O vacancy with added F near the SiO2/GaN(1-100) interface, 0.7 Å deep in a-SiO2, measured from interface 1
functional: r2SCAN meta-GGA
remark: one site in one model; not checked against measurements
E_pass (vs. F2 molecules, EF at GaN midgap, exothermic if negative): -4.92 eV
energy of passivation by HF with release of 1/2 H2 (exothermic if negative), Fermi level at mid-gap of GaN: -2.10 eV

Si(100)-(2×1) with every dimer capped by one OH and one H, the OH groups aligned on one side of the row, C atom (in C6H16HfN2; bonded to 3 H and N; one of 2 alike) of the adsorbed product of the step O-H* + O-Hf(NEtMe)3* → (O)2Hf(NEtMe)2* + HNEtMe (earlier: Hf(NEtMe)4 binds at O-H and loses NEtMe as HNEtMe), adsorbate coverage of 0.85 per nm²
functional: HSE06 ΔSCF on r2SCAN+rVV10 geometries
remark: not checked against measurements; the surface is metastable, as it has a lower form; the product may have lower forms
core-level C 1s binding-energy shift relative to C bonded to 3 H and N in gaseous Hf(NEtMe)4, a mean over 4 such atoms: -0.46 eV

borosilicate glass (BSG) with 4 B atoms per 15 Si atoms (Si30B8O72 cell), reaction B-O + H2 → B-H + H-O of one molecule with one B-O bond, one site chosen for a low-lying TS, bond length 1.37 Å, attacked B neighbors: 3 O, leaving O neighbors: 1 B + 1 Si, B–O–Si angle: 124°
functional: r2SCAN on r2SCAN+rVV10 geometries
remark: not checked against measurements; the glass is a bond-switching model
E(pre-reaction complex) − E(empty glass) − E(free molecule): 0.01 eV

Ti(CH3)Cl3* → Ti(CH2)Cl3* + H* over Si-terminated C54-TiSi2(111) in the presence of 17.6 H per nm², slab area 1.36 × 10⁻¹⁴ cm² per cell
functional: r2SCAN+rVV10//rev-vdW-DF2
remark: the same calculation in rev-vdW-DF2 missed its lab check on clean surfaces' barriers; the surface itself rearranges; the layer rearranges into a higher form than its reference, and a lower one may exist; it may split as it lands; the layer has a lower arrangement that the search missed; the search may have missed a lower arrangement of the layer; may include a further rebuilding of the surface
transition-state energy relative to the adsorbed reactant: 1.54 eV

HfO2 (space group Pca21), N on O's site next to Zr on Hf's site, charge 0, spin 1/2, on the O site with 3 Hf at a mean 2.10 Å, about C1 symmetry, nucleus: Hf with 6 O at 2.04 to 2.26 Å and 1 N at 2.18 Å, 2.18 Å from the atom with the most spin
functional: PBEsol on HSE06 geometries
remark: the electron may be partly the host's own
atomic spin population (Voronoi partitioning): -0.005 electrons

InP, pair made of silicon incorporated on the indium sublattice and phosphorus on the indium site, ground-state configuration in each charge state
functional: HSE06 hybrid DFT
ΔV_rel (q = +2, EF = EV): -24.4 Å^3
charge-state +2 relaxation volume, Fermi level pinned to the conduction band edge: 4.0 Å^3
minimum dE_f/dε over defect orientations for biaxial tensile strain in the (001) plane, q = +2, EF at the VBM: 68 meV/%
(dE_f/dε_∥)_max over orientations, (001) biaxial strain, tension positive, q = +2, EF = E_VBM: 113 meV/%
strain derivative of the defect formation energy for uniaxial stress along [110] (tensile strain positive), charge state +2, EF at the VBM, minimum over defect orientations: -11 meV/%
strain coefficient of the formation energy (tension positive) for uniaxial loading along [110] with free lateral relaxation, most positive over orientations, charge +2, Fermi level at EV: 81 meV/%

AsGa (space group #216), Ga-site Mn impurity at the Lomer edge dislocation with As core, Burgers vector 1/2⟨110⟩, line along ⟨110⟩, glide plane (001), core structure: 5/7 ring, one defect per 16.0 Å of line
functional: HSE06 on r2SCAN geometries
remark: the same calculation in r2SCAN missed its lab check in Si; includes the potential of a charged line, which depends on the cell; the crystal between the cell's cores is strongly sheared
binding energy to the dislocation in charge state -1 (positive = attractive): 1.13 eV

a-GaZnO (Ga:Zn = 1:2), Zn atom (bonded to 5 O at 1.99 to 2.23 Å), quenched sample no. 4, free of defects
functional: HSE06 on r2SCAN geometries
remark: such values missed their lab check; a learned potential made the glass
⁶⁷Zn quadrupolar coupling constant C_Q: 16.2 MHz